DFT results

According to ωB97X-D3(BJ), gaseous PMe2(NHtBu)⁺ (doublet, cation of: (tert-butylamino)dimethylphosphine) has a zero-point vibrational energy of 5.884 eV.
According to ωB97X-D3(BJ), gaseous RuF4 (name: ruthenium tetrafluoride) has a zero-point vibrational energy of 0.238 eV, a lowest harmonic vibrational frequency of 88 cm^-1 and a maximum harmonic vibrational wavenumber of 722 cm^-1.
At the ωB97X-D3(BJ) level, gaseous Si(nPr)⁺ (singlet, cation of: propylsilicon) shows a zero-point vibrational energy of 2.508 eV.
According to ωB97X-D3(BJ), gaseous AuMe3⁺ (doublet, cation of: trimethylgold) has a zero-point vibrational energy of 2.907 eV.
At the ωB97X-D3(BJ) level, gaseous TeMe(SiH3) (name: methyl(silyl)tellurium) shows a zero-point vibrational energy of 1.700 eV.
At the ωB97X-D3(BJ) level, gaseous GaCl3(OH2)⁺ (doublet, cation of: aquatrichlorogallium) shows a zero-point vibrational energy of 0.779 eV, a lowest harmonic vibrational frequency of 73 cm^-1 and a maximum harmonic vibrational wavenumber of 3853 cm^-1.
At the ωB97X-D3(BJ) level, gaseous FeBr2(CO) (name: dibromo(carbonyl)iron) shows a zero-point vibrational energy of 0.237 eV, a lowest harmonic vibrational frequency of 38 cm^-1 and a maximum harmonic vibrational wavenumber of 2289 cm^-1.
At the ωB97X-D3(BJ) level, gaseous La(OMe)3⁻ (doublet, anion of: trimethoxolanthanum) shows a zero-point vibrational energy of 3.280 eV.
At the ωB97X-D3(BJ) level, gaseous TiF4(C2H4) (name: (ethylene)tetrafluorotitanium) shows a zero-point vibrational energy of 1.719 eV.
According to ωB97X-D3(BJ), gaseous GeCl2(OEt)⁻ (singlet, anion of: dichloro(ethoxo)germanium) has a zero-point vibrational energy of 1.972 eV.
At the ωB97X-D3(BJ) level, gaseous SiF3(Me-amd)⁺ (doublet, cation of: (N,N'-dimethylacetamidinato)trifluorosilane) shows a zero-point vibrational energy of 3.838 eV.
At the ωB97X-D3(BJ) level, gaseous W(SiMe3)F5⁺ (doublet, rearranged, cation of: pentafluoro(trimethylsilyl)tungsten) shows a zero-point vibrational energy of 3.381 eV.
At the ωB97X-D3(BJ) level, gaseous GeMe3I (name: iodotrimethylgermane) shows a zero-point vibrational energy of 3.034 eV.
According to ωB97X-D3(BJ), gaseous AsF2Br⁻ (doublet, anion of: bromodifluoroarsine) has a zero-point vibrational energy of 0.109 eV.
At the ωB97X-D3(BJ) level, gaseous Si(NCO)4 (name: tetrakis(isocyanato)silane) shows a zero-point vibrational energy of 1.557 eV.
At the ωB97X-D3(BJ) level, gaseous La(tBu)Cl2⁺ (doublet, rearranged, cation of: (tert-butyl)dichlorolanthanum) shows a zero-point vibrational energy of 3.284 eV.
According to ωB97X-D3(BJ), gaseous CFClBr2⁺ (doublet, rearranged, cation of: dibromochlorofluoromethane) has a zero-point vibrational energy of 0.280 eV, a lowest harmonic vibrational frequency of 178 cm^-1 and a maximum harmonic vibrational wavenumber of 1232 cm^-1.
According to ωB97X-D3(BJ), gaseous RuO2(OH)⁺ (singlet, cation of: hydroxodioxoruthenium) has a zero-point vibrational energy of 0.524 eV, a lowest harmonic vibrational frequency of 172 cm^-1 and a maximum harmonic vibrational wavenumber of 3726 cm^-1.
According to ωB97X-D3(BJ), gaseous PHEt⁺ (singlet, rearranged, cation of: ethylhydridophosphorus) has a zero-point vibrational energy of 2.018 eV.
At the ωB97X-D3(BJ) level, gaseous Si(NMe2) (name: (dimethylamido)silicon) shows a zero-point vibrational energy of 2.264 eV.
According to ωB97X-D3(BJ), gaseous GeF2Br2⁺ (doublet, cation of: dibromodifluorogermane) has a zero-point vibrational energy of 0.186 eV, a lowest harmonic vibrational frequency of 110 cm^-1 and a maximum harmonic vibrational wavenumber of 840 cm^-1.
At the ωB97X-D3(BJ) level, gaseous SiMe2(nBu) (name: butyldimethylsilicon) shows a zero-point vibrational energy of 5.364 eV.
According to ωB97X-D3(BJ), gaseous WO2H⁻ (singlet, anion of: hydridodioxotungsten) (remark: a ground state's spin is unsure) has a zero-point vibrational energy of 0.290 eV.
According to ωB97X-D3(BJ), gaseous LuO⁻ (singlet, anion of: lutetium monoxide) has a zero-point vibrational energy of 0.049 eV and an ω_e of 795 cm^-1.